First-principles data

Formula, System, Theory, Remark, log10 of the high-pressure-limit rate constant (cm³ molecule⁻¹ s⁻¹) at 100 °C, log10 of the high-pressure-limit rate constant (cm³ molecule⁻¹ s⁻¹) at 200 °C, log10 of the high-pressure-limit rate constant (cm³ molecule⁻¹ s⁻¹) at 300 °C, log10 of the high-pressure-limit rate constant (cm³ molecule⁻¹ s⁻¹) at 400 °C
gas-phase reaction RuO4 + Si(NH2)(OSiH3)3 → RuO3(OSi(OSiH3)3)(NH2), second reactant: a molecular model of an amino group on oxide; surface modeled: silicon oxynitride, transition-state theory with Eckart tunneling on r2SCAN-D4//ωB97X-D3(BJ) (ωB97X-V for some structures), not checked against measurements; one step's saddle wasn't found in DFT, -26.2, -24.1, -22.7, -21.7
gas-phase reaction MoO2Br2 + Si(NH2)4 → MoO2(NHSi(NH2)3)Br + HBr, second reactant: a molecular model of an amino group; surface modeled: silicon nitride, transition-state theory with Eckart tunneling on PW6B95-D3(BJ)//ωB97X-D3(BJ), "not checked against measurements; the pair has a much lower bound form, so the molecule may stay on the site instead; another of the model's groups binds in the highest saddle, which may lie too low", -15.2, -15.3, -15.4, -15.5
gas-phase ligand exchange Rh(cod)Cp + Al(CH3)3 → Rh(CH3)(cod) + Al(CH3)2Cp, "cod: 1,5-cyclooctadiene", transition-state theory with Eckart tunneling on r2SCAN-D4//ωB97X-D3(BJ), not checked against measurements, -28.8, -24.4, -21.9, -20.7
the gas-phase ligand exchange Rh(CH2CHCH2)3 + SiH3N(CH3)2 → Rh(CH2CHCH2)2(N(CH3)2) + SiH3CH2CHCH2, -, transition-state theory with Eckart tunneling on ωB97M-V//ωB97X-D3(BJ), not checked against measurements, -35.2, -31.4, -29.0, -27.2
the gas-phase ligand exchange Cu(Me-amd) + SiH3N(CH3)2 → Cu(N(CH3)2) + SiH3N(C(CH3)(NCH3))(CH3), "Me-amd: N,N'-dimethylacetamidinate", transition-state theory with Eckart tunneling on r2SCAN-D4//ωB97X-D3(BJ), "not checked against measurements; in ωB97M-V at 300 °C it's limited by the products' separation, so only an upper bound; overstated, as the saddle lies below the reactants", -18.4, -16.6, -15.4, -14.5
gas-phase conversion of Ti(CH3)Cl3 to Ti(SiH3)(CH3)Cl2 via silylation by Si2H6 with release of SiH3Cl, -, transition-state theory with Eckart tunneling on r2SCAN-D4//ωB97X-D3(BJ), not checked against measurements, -39.5, -34.3, -30.9, -28.5
gas-phase ligand exchange Pt(CH3)2(cod) + AlCl3 → Pt(CH3)(cod)Cl + Al(CH3)Cl2, "cod: 1,5-cyclooctadiene", transition-state theory with Eckart tunneling on PBE0-D3(BJ)//ωB97X-D3(BJ), "not checked against measurements; part of the path wasn't followed, so the barrier may be higher; overstated, as the saddle lies below the reactants", -10.4, -10.1, -10.3, -11.0
gas-phase reaction Ru(tmm)(CO)2 + Si(CH3)(OSiH3)3 → Ru(Si(OSiH3)3)(CH3)(tmm)(CO)2, second reactant: a molecular model of a methyl; surface modeled: a low-k organosilicate; tmm: trimethylenemethane, transition-state theory with Eckart tunneling on ωB97M-V//ωB97X-D3(BJ), "not checked against measurements; the pair has a much lower bound form, so the molecule may stay on the site instead", -21.3, -20.4, -19.8, -19.4